Task: estimate the r²SCAN+rVV10 result for a surface Mo atom (bonded to 2 O and 10 Mo, and to Cl of the adsorbate; 1.0 Å below the adsorbate-free surface's top heavy atom) beside reacted AlCl3 (split into AlCl2 (on O) and Cl (on Mo)) on Mo(110)-(2×1) with 0.5 ML of O in threefold hollow sites (θ = 0.89 nm⁻²) (remark: other products may be lower).
Answer: shortest bond length Mo-O 2.04 Å, longest bond length Mo-O 2.20 Å, shortest bond length Mo-Mo 2.69 Å, longest bond length Mo-Mo 3.19 Å and bond length Mo-Cl (to the adsorbate) 2.54 Å